a collision-limit estimate on CCSD(T)//PBE0-D3(BJ) gives the gas-phase reaction GeCl3(OtBu) → GeCl2(OtBu) + Cl (remark: not checked against measurements) a log10 of an upper bound on the high-pressure rate constant in s⁻¹ at 200 °C of -24.5, a log10 of an upper bound on the high-pressure rate constant in s⁻¹ at 300 °C of -17.2 and a log10 of an upper bound on the high-pressure rate constant in s⁻¹ at 400 °C of -12.1. a collision-limit estimate on PBE0-D3(BJ) predicts that the gas-phase reaction SiH2(NH2Me) → SiH2 + MeNH2 (remark: not checked against measurements) has a log10 of an upper bound on the high-pressure rate constant in s⁻¹ at 200 °C of 1.9, a log10 of an upper bound on the high-pressure rate constant in s⁻¹ at 300 °C of 4.6 and a log10 of an upper bound on the high-pressure rate constant in s⁻¹ at 400 °C of 6.5. a collision-limit estimate on PBE0-D3(BJ) gives the gas-phase reaction Cu(OAc)2 → Cu(OAc) + OAc (remark: not checked against measurements) a log10 of an upper bound on the high-pressure rate constant in s⁻¹ at 200 °C of -18.7, a log10 of an upper bound on the high-pressure rate constant in s⁻¹ at 300 °C of -12.0 and a log10 of an upper bound on the high-pressure rate constant in s⁻¹ at 400 °C of -7.2. a collision-limit estimate on ωB97M(2)//PBE0-D3(BJ) gives the gas-phase reaction BiCl2(NCO) → BiCl2 + NCO (remark: not checked against measurements) a log10 of an upper bound on the high-pressure rate constant in s⁻¹ at 200 °C of -14.0, a log10 of an upper bound on the high-pressure rate constant in s⁻¹ at 300 °C of -8.4 and a log10 of an upper bound on the high-pressure rate constant in s⁻¹ at 400 °C of -4.4. a collision-limit estimate on CCSD(T)//PBE0-D3(BJ) gives the gas-phase reaction Hf(OMe)4(PMe3) → Hf(OMe)4 + PMe3 (remark: not checked against measurements) a log10 of an upper bound on the high-pressure rate constant in s⁻¹ at 200 °C of 12.4. a collision-limit estimate on ωB97M(2)//PBE0-D3(BJ) gives the gas-phase reaction MnCp(CO)2(py) → MnCp(CO)(py) + CO (py: pyridine) (remark: not checked against measurements; far from the other functionals; a ground state's spin is unsure) a log10 of an upper bound on the high-pressure rate constant in s⁻¹ at 200 °C of -10.0, a log10 of an upper bound on the high-pressure rate constant in s⁻¹ at 300 °C of -4.9 and a log10 of an upper bound on the high-pressure rate constant in s⁻¹ at 400 °C of -1.3. a collision-limit estimate on ωB97M-V//PBE0-D3(BJ) predicts that the gas-phase reaction MnBr2 → MnBr + Br (remark: not checked against measurements) has a log10 of an upper bound on the high-pressure rate constant in s⁻¹ at 200 °C of -25.4, a log10 of an upper bound on the high-pressure rate constant in s⁻¹ at 300 °C of -18.1 and a log10 of an upper bound on the high-pressure rate constant in s⁻¹ at 400 °C of -12.9. a collision-limit estimate on ωB97M-V//PBE0-D3(BJ) gives the gas-phase reaction Hf(NMe2)3(Me-amd) → Hf(NMe2)3 + Me-amd (Me-amd: N,N'-dimethylacetamidinato) (remark: not checked against measurements) a log10 of an upper bound on the high-pressure rate constant in s⁻¹ at 200 °C of -32.7, a log10 of an upper bound on the high-pressure rate constant in s⁻¹ at 300 °C of -23.5 and a log10 of an upper bound on the high-pressure rate constant in s⁻¹ at 400 °C of -17.0. a collision-limit estimate on ωB97M-V//PBE0-D3(BJ) predicts that the gas-phase reaction Se(OH)2 → Se(OH) + OH (remark: not checked against measurements) has a log10 of an upper bound on the high-pressure rate constant in s⁻¹ at 200 °C of -13.5, a log10 of an upper bound on the high-pressure rate constant in s⁻¹ at 300 °C of -8.0 and a log10 of an upper bound on the high-pressure rate constant in s⁻¹ at 400 °C of -4.2. a collision-limit estimate on ωB97M-V//PBE0-D3(BJ) predicts that the gas-phase reaction AlMe3(NCMe) → AlMe3 + MeCN (NCMe: acetonitrile) (remark: not checked against measurements) has a log10 of an upper bound on the high-pressure rate constant in s⁻¹ at 200 °C of 10.1, a log10 of an upper bound on the high-pressure rate constant in s⁻¹ at 300 °C of 11.4 and a log10 of an upper bound on the high-pressure rate constant in s⁻¹ at 400 °C of 12.3. a collision-limit estimate on r2SCAN-D4//PBE0-D3(BJ) predicts that the gas-phase reaction ReBr3 → ReBr2 + Br (remark: not checked against measurements) has a log10 of an upper bound on the high-pressure rate constant in s⁻¹ at 200 °C of -15.3, a log10 of an upper bound on the high-pressure rate constant in s⁻¹ at 300 °C of -10.0 and a log10 of an upper bound on the high-pressure rate constant in s⁻¹ at 400 °C of -6.2. a collision-limit estimate on PBE0-D3(BJ) predicts that the gas-phase reaction ZnMe(SiH3) → ZnMe + SiH3 (remark: not checked against measurements) has a log10 of an upper bound on the high-pressure rate constant in s⁻¹ at 200 °C of -13.5, a log10 of an upper bound on the high-pressure rate constant in s⁻¹ at 300 °C of -8.1 and a log10 of an upper bound on the high-pressure rate constant in s⁻¹ at 400 °C of -4.3. a collision-limit estimate on r2SCAN-D4//PBE0-D3(BJ) predicts that the gas-phase reaction P(iPr)Cl2 → PCl2 + iPr (remark: not checked against measurements) has a log10 of an upper bound on the high-pressure rate constant in s⁻¹ at 200 °C of -7.1, a log10 of an upper bound on the high-pressure rate constant in s⁻¹ at 300 °C of -2.4 and a log10 of an upper bound on the high-pressure rate constant in s⁻¹ at 400 °C of 0.8. a collision-limit estimate on PBE0-D3(BJ) gives the gas-phase reaction MoO(NH2)4 → MoO(NH2)3 + NH2 (remark: not checked against measurements) a log10 of an upper bound on the high-pressure rate constant in s⁻¹ at 200 °C of -2.5, a log10 of an upper bound on the high-pressure rate constant in s⁻¹ at 300 °C of 1.3 and a log10 of an upper bound on the high-pressure rate constant in s⁻¹ at 400 °C of 4.0. a collision-limit estimate on ωB97M(2)//PBE0-D3(BJ) predicts that the gas-phase reaction SiEtF3 → SiF3 + Et (remark: not checked against measurements) has a log10 of an upper bound on the high-pressure rate constant in s⁻¹ at 200 °C of -25.8, a log10 of an upper bound on the high-pressure rate constant in s⁻¹ at 300 °C of -17.9 and a log10 of an upper bound on the high-pressure rate constant in s⁻¹ at 400 °C of -12.3. a collision-limit estimate on ωB97M-V//PBE0-D3(BJ) gives the gas-phase reaction Nb(NtBu)(NEt2)3 → Nb(NtBu)(NEt2)2 + NEt2 (remark: not checked against measurements) a log10 of an upper bound on the high-pressure rate constant in s⁻¹ at 200 °C of -17.1, a log10 of an upper bound on the high-pressure rate constant in s⁻¹ at 300 °C of -10.4 and a log10 of an upper bound on the high-pressure rate constant in s⁻¹ at 400 °C of -5.8.